Task: estimate the r2SCAN on HSE06 geometries result for a nearest-neighbor F(O)–Al(Si) pair in alpha-quartz silica (No. 154) (charge +1, spin 1/2, about C1 symmetry, nucleus: O with 2 Si at 1.60 to 1.62 Å, 5.03 Å from the atom with the most spin) (remark: HSE06, which gave the structure, may spread the hole too far).
Answer: ¹⁷O quadrupole coupling constant -4.84 MHz and N↑ − N↓ in the atom's Voronoi cell 0.025 electrons

Q: What does DFT-PBEsol give for Sn on Ni's site in B2 NiAl (Pm-3m) (remark: not checked against measurements)?
A: The relaxation volume is 14.8 Å³, the slope of the defect formation energy versus biaxial strain in the (001) plane (tensile positive) is -111 meV/% and the ∂E_form/∂ε for [100] uniaxial loading with free lateral relaxation, tensile strain positive is -34 meV/%.

Task: estimate the ωB97M-V//ωB97X-D3(BJ) result for the gas-phase dissociative ionization e⁻ + GeH2MeCl → GeH2Cl + CH3⁺ + 2 e⁻ (remark: not checked against measurements).
Answer: thermochemical onset at 0 K 13.10 eV

Q: What does PBE0-D3(BJ)//ωB97X-D3(BJ) give for the H-loss channel forming CFClI⁻ in DEA to gaseous CHFClI (remark: not checked against measurements)?
A: The thermochemical onset at 0 K is 1.72 eV.

Task: estimate the r2SCAN+rVV10 on rescaled rev-vdW-DF2 geometries result for Si-terminated C54-TiSi2(111) with one Ti atom 4.7 Å below the surface replaced by P (axes a < b < c) (remark: the same calculation in rev-vdW-DF2 missed its lab check on pure metals; the clean surface is partly reconstructed).
Answer: ΔE_sub (P from PH3(g) − 3/2 H2(g), Ti to Ti(s)) 4.21 eV

Q: What does HSE06 on r2SCAN geometries give for an O atom (bonded to 2 In and 2 Zn at 1.95 to 2.18 Å) in amorphous InGaZnO4 with a low mass density of 5.24 g cm⁻³ (defect-free, quenched sample 6) (remark: such values missed their lab check; a learned potential made the glass)?
A: The nuclear quadrupole coupling constant C_Q of ¹⁷O is 3.00 MHz.

Task: estimate the r2SCAN with semicore states result for an O atom (bonded to 3 In and 1 Zn at 2.07 to 2.24 Å) in a-InZnO (In:Zn = 1:3) (defect-free, quenched sample 1) (remark: such values missed their lab check; a learned potential made the glass).
Answer: nuclear quadrupole coupling constant C_Q of ¹⁷O 4.30 MHz

Q: What does rev-vdW-DF2 give for a vacancy of Sb in free-standing monolayer antimonene (buckled honeycomb)?
A: The favored charge state with the Fermi energy at the gap centre is 0.00 e.

Task: estimate the LAK on r2SCAN geometries result for an O atom (bonded to 3 In and 1 Zn at 2.01 to 2.29 Å) in amorphous In-Ga-Zn-O (In:Ga:Zn = 5:1:6) (defect-free, quenched sample 2) (remark: such values missed their lab check; a learned potential made the glass).
Answer: nuclear quadrupole coupling constant C_Q of ¹⁷O 2.07 MHz

Task: estimate the r2SCAN+rVV10 result for the etch step (*Si)(*SiH)2SiH + HCl(g) → (*Si)(*SiH)2SiCl + H2(g) (HCl replacing H) on Si(110), with one H on each top Si atom (1.25 nm² cell) (remark: its k-points omit Γ, so the gap may be too wide).
Answer: position of the slab's highest filled level prior to reaction, with the vacuum level set to zero -5.31 eV, lowest unoccupied orbital energy of the initial slab on the absolute vacuum scale -3.23 eV and slab HOMO energy vs. vacuum after reaction, with any gas-phase product removed -5.47 eV

Task: estimate the DFT-HSE06 result for Nb4CoSi (P4/mcc) (r2SCAN structure).
Answer: product of bulk resistivity and electron mean free path for current along a, with constant mean free path 18.7 ×10⁻¹⁶ Ω m², ρ₀λ product along c (constant mean free path approximation) 15.1 ×10⁻¹⁶ Ω m² and ratio λ/⟨σ⟩ of mean free path to direction-averaged conductivity (constant λ) 17.3 ×10⁻¹⁶ Ω m²

Q: What does DFT (LDA) give for wurtzite-structure Ga0.75Sc0.25N with 4.17% of its cation sites occupied by Y (stress-free, one quasi-random Ga34Sc12Y2N48 cell) (remark: the same calculation in HSE06 missed its lab check)?
A: The calculated bandgap energy (counting any defect levels) is 2.5 eV.

Task: estimate the detailed balance with unit sticking on optB88-vdW//rev-vdW-DF2 result for Al(CH3)F2 on the Al-terminated (110) surface of Al3Ti (remark: the same calculation in rev-vdW-DF2 missed its lab check on binding energies).
Answer: base-10 logarithm of the desorption rate constant in s⁻¹ at 200 °C -2.0, base-10 logarithm of the desorption rate constant in s⁻¹ at 300 °C 1.3 and base-10 logarithm of the desorption rate constant in s⁻¹ at 400 °C 3.6

Q: What does DFT-r2SCAN give for an O atom (bonded to 1 In and 2 Ga; 3.04 Å from the defect) at an O vacancy holding two H (charge +2; as one H on metal and a hydroxyl; the missing O was bonded to 1 In and 2 Ga; nearest metals Ga at 1.7 Å, Ga at 2.2 Å, In at 2.4 Å, In at 3.2 Å and Ga at 3.4 Å) in amorphous In-Ga oxide (In:Ga = 3:1) (remark: not checked against measurements; a learned potential made the glass; includes a lasting rearrangement of the glass; without the cell's charged background, about 0.2 eV higher per unit of positive charge; with the core hole its sign may differ)?
A: The O 1s binding energy shift in the initial-state approximation, relative to the O mean in the pristine film is 0.33 eV and the initial-state O 1s core-level binding energy shift relative to the same atom in the defect-free structure is 0.46 eV.

Task: estimate the transition-state theory on r2SCAN+rVV10 result for the reaction RuCp2 → C10H9Ru* + H* (by C-H scission; RuCp2 = bis(cyclopentadienyl)ruthenium) at a full inhibitor layer of ethanol (bound by EtOH → C2H5O* + ½ H2; 5.7 per nm²) on pristine Ru(0001) (1.57 nm² cell, gas at 10 Pa) (remark: not checked against measurements; an unconfirmed saddle; the inhibitors move aside, over an unknown barrier; with estimated vibrations).
Answer: log10(k_rev/s⁻¹) at 250 °C 7.2 and log10 of the reactive sticking coefficient at 250 °C -7.9

Q: What does r2SCAN-D4//ωB97X-D3(BJ) give for the gas-phase ion-pair formation e⁻ + Fe(C4H6)(CO)2 → Fe(CO)2⁻ + 1,3-C4H6⁺ + e⁻ (ligand: butadiene) (remark: not checked against measurements; a ground state's spin is unsure)?
A: The thermochemical onset at 0 K is 10.03 eV.

Q: What does transition-state theory on r2SCAN+rVV10 give for one N2 molecule in phosphosilicate glass with one P to eight Si (modelled as Si32P4O74) (at one cell's bottleneck, in a ring of 8 Si, 2 P and 10 O atoms, centred 2.22 Å from the nearest atom of the undisturbed glass, closest contact N to O 2.73 Å) (remark: not checked against measurements; the glass is a bond-switching model; uncertain by an order of magnitude or more; a real film may be far more permeable)?
A: The cell-specific log10 permeability (mol/(m s Pa), dilute gas, T = 25 °C) is -28.9, the cell-specific log10 permeability (mol/(m s Pa), dilute gas, T = 200 °C) is -23.8, the cell-specific log10 permeability (mol/(m s Pa), dilute gas, T = 400 °C) is -21.1 and the cell-specific log10 permeability (mol/(m s Pa), dilute gas, T = 900 °C) is -18.3.

Q: What does DFT (LDA) give for tetragonal ZrO2:Mg,Ta (P42/nmc, 3.12% Mg and 6.25% Ta relative to all cations) (stress-free, one quasi-random Zr29Ta2MgO64 cell) (remark: not checked against measurements)?
A: The shortest lattice parameter of the pseudocubic cell is 5.023 Å, the median of the three pseudocubic lattice parameters is 5.025 Å and the longest pseudocubic lattice parameter is 5.106 Å.

Task: estimate the ωB97X-D3(BJ) result for gaseous Rh(C4H6) (name: (butadiene)rhodium).
Answer: zero-point energy 2.373 eV

Q: What does LAK on r2SCAN geometries give for an O atom (neighbours In at 2.00 Å (which has 4 O), In at 2.03 Å (5 O), In at 2.19 Å (5 O); 3.04 Å from the defect) at an O vacancy (charge +2; the missing O was bonded to 1 In and 2 Zn; nearest metals In at 2.4 Å, Zn at 2.4 Å, Zn at 2.7 Å, In at 3.6 Å and In at 3.7 Å) in a-InZnO (In:Zn = 5:1) (remark: such values missed their lab check; a learned potential made the glass)?
A: The nuclear quadrupole coupling constant C_Q of ¹⁷O is 5.43 MHz and the quadrupolar asymmetry is 0.47.

Task: estimate the r2SCAN+rVV10 result for an unsupported 6-cation-layer HfO2 (001) slab cleaved from the tetragonal P42/nmc phase (indexed on a 3.6 × 3.6 × 5.2 Å cell, at -3% biaxial strain, bare) (remark: this method missed its lab check).
Answer: relative change in interlayer spacing from the bulk value for cation layers 1 and 2 (layer 1 at the surface, mean of the two faces) 2.0 %, relative change in interlayer spacing from the bulk value for cation layers 2 and 3 (layer 1 at the surface, mean of the two faces) 1.0 % and relative change in interlayer spacing from the bulk value for cation layers 3 and 4 (layer 1 at the surface, mean of the two faces) 0.7 %

Q: What does ωB97M-V/SMD//B3LYP-D4 give for TS2 (In(OH)2(H2O)-AsH2 + HF, In–As cleavage, InAs cluster model, aq.) (3 further explicit waters, etchant at 1 mol/L, a path on which the metal first binds the new group; at this point: 3 H transfers)?
A: The WBI of the In–As bond to the leaving group is 0.72, the IAO-derived charge of the indium center is 1.41 e and the intrinsic atomic orbital (IAO) charge of the departing arsenic is 0.03 e.

Q: What does DFT-r2SCAN give for Ti substituting for Sc at the Σ11 (113)[1-10] symmetric tilt grain boundary in L12 Al3Sc (one solute atom per 1.11 nm²) (remark: not checked against measurements)?
A: The impurity segregation energy at the most favourable site with respect to a substitutional lattice site in bulk Al3Sc (negative = exothermic) is -0.18 eV.

Q: What does harmonic transition-state theory on r2SCAN+rVV10//rev-vdW-DF2 give for decomposition of adsorbed CH3C(C)C to adsorbed CH3CC and adsorbed atomic carbon on the Ir(111) surface (remark: the same calculation in rev-vdW-DF2 missed its lab check on barriers)?
A: The decadic logarithm of the forward rate coefficient in s⁻¹ at 200 °C is 2.4, the decadic logarithm of the forward rate coefficient in s⁻¹ at 300 °C is 4.4, the decadic logarithm of the forward rate coefficient in s⁻¹ at 400 °C is 5.8 and the log10 of the reverse rate constant in s⁻¹ at 300 °C, per site at unit coverages is 2.9.